DFT results

| Crystal | Case | Method | Remark | Result |
|---|---|---|---|---|
| O vacancy in the vicinity of the a-SiO2/a-HfO2 interface (model no. 2) | 2.6 Å into the amorphous HfO2 from interface 1, total charge 0, reaction: the O vacancy + H2 → 2 H on its cations | r²SCAN | one path at one site in one model; not checked against measurements | E_a (forward) 0.62 eV |
| near-interface Ge dangling-bond defect backed by one Ge and two Si at SiO2 on relaxed Si0.5Ge0.5(001) | 1.4 Å into the Si0.5Ge0.5 from interface 1, total charge 0, reaction: Ge-H + H2O → Ge-OH + H2 | HSE06 | one path at one site in one model; not checked against measurements | E_a (forward) 1.66 eV; reverse barrier 1.16 eV; reaction energy (negative = exothermic) 0.50 eV |
| threefold-coordinated Ge atom with one dangling bond and three Ge neighbours, near the interface between Al2O3 and Ge(001) | 0.6 Å into the Ge from interface 2, the lower (001) face of Ge against Al2O3, total charge -1, reaction: Ge-H + H in a bond of the channel → bare Ge + H2 | HSE06 | one path at one site in one model; the bonds that change differ from those named; not checked against measurements | E_a (forward) 0.65 eV |
| SiO2 on Si0.75Ge0.25(001) pseudomorphic to Si | Si dangling bond (backed by two Si and one Ge, a centre of the Pb family) near the interface, 0.9 Å into the Si0.75Ge0.25 from interface 1, total charge 0, reaction: Si-F + H2O → Si-OH + HF | HSE06 | one path at one site in one model; the reactants have a lower arrangement; not checked against measurements | E_a (forward) 0.85 eV; reaction energy (negative = exothermic) -0.11 eV |
| an O vacancy near the interface of SiO2 on the polar faces of 4H-SiC | 5.2 Å into the amorphous SiO2 from interface 1, the Si face, (0001), of 4H-SiC against SiO2, total charge 0, reaction: Si-Si + NH3 → Si-NH2 + H-Si | r²SCAN | one path at one site in one model; an end point may not be fully relaxed; more than one step, with one saddle converged; the path dips below its start; the reactants have a lower arrangement; not checked against measurements | E_a (forward) 0.76 eV |
| O vacancy in the near-interface region of amorphous SiO2 on a single MoS2 layer | 8.0 Å into the amorphous SiO2 from interface 1, total charge 0, reaction: Si-Si + a free H atom → Si• + H-Si, or a bridge of H | HISS | one path at one site in one model; may include a change elsewhere in the stack; not checked against measurements | E_a (forward) 0.05 eV; reverse barrier 1.81 eV; reaction energy (negative = exothermic) -1.75 eV |
| Ge dangling bond back-bonded to two Ge and one O near the GeO2/Ge(001) interface | 0.9 Å into the Ge from interface 1, total charge 0, reaction: Ge-H + NH3 → Ge-NH2 + H2 | HISS | one path at one site in one model; the bonds that change differ from those named; an end point may not be fully relaxed; may include a change elsewhere in the stack; more than one step, with one saddle converged; the path dips below its start; not checked against measurements | E_a (forward) 1.68 eV |
| As dangling bond bonded to three Ga in the HfO2/GaAs(110) interfacial region | 1.2 Å into the GaAs from interface 2, the lower (110) face of GaAs against HfO2, total charge +1, reaction: As-H → bare As + H in a nearby bond | HSE06 | one path at one site in one model; the bonds that change differ from those named; a carrier stays in the bands, so the reacting atoms have another charge; not checked against measurements | E_a (forward) 1.44 eV; reverse barrier 1.45 eV; reaction energy (negative = exothermic) -0.01 eV |
| regular O atom near the interface of Si4O5N2 on Si(001) | 0.2 Å into the Si from interface 1, total charge +1, reaction: H in a bond of the channel → H on the interface's O | HISS | one path at one site in one model; an end point may not be fully relaxed; more than one step, with one saddle converged; the reactants have a lower arrangement; not checked against measurements | E_a (forward) 1.03 eV |
| V_O near the a-SiO2/β-Ga2O3(-201) interface | 0.9 Å into the β-Ga2O3 from interface 2, total charge +1, reaction: H in the O vacancy → the vacancy + H on a nearby anion | HISS | one path at one site in one model; not checked against measurements | E_a (forward) 1.77 eV |
| an O dangling bond (backed by one Si) near the interface of SiO2 on Si(111) (model 2) | 0.7 Å into the amorphous SiO2 from interface 2, total charge 0, reaction: O-H → bare O + H in a nearby bond | HISS | one path at one site in one model; not checked against measurements | E_a (forward) 3.16 eV; reverse barrier 0.86 eV; reaction energy (negative = exothermic) 2.29 eV |
| intact Al-O bond near the interface of a-Al2O3 on SnO(001) | 0.4 Å into the amorphous Al2O3 from interface 1, total charge 0, reaction: Al-O + H2 → Al-H + H-O | r2SCAN+rVV10 | one path at one site in one model; an end point may not be fully relaxed; may include a change elsewhere in the stack; not checked against measurements | E_a (forward) 0.31 eV |